First-principles data

PtNi [Cmmm, #65] | r²SCAN | states at the Fermi level 1.09 per eV per atom